Computed values

When an O vacancy near the interface of nitrided SiO2 on 4H-SiC(11-20) (0.6 Å into the amorphous SiO2 from interface 1, at a site bonded to 2 Si) is calculated with HSE06 (remark: one site in one model; this method missed its lab check), the isotropic Si-29 hyperfine coupling of the atom with the most spin (charge state -1) is -753.7 MHz. We ran HSE06 on substitutional S on the Si site with added H near the Si3N4/Si(001) interface (d_int = 3.3 Å (in Si, from interface #1)) (remark: one site in one model; this method missed its lab check) and found that its isotropic Si-29 hyperfine coupling of the atom with the most spin (charge state +2) is -211.5 MHz.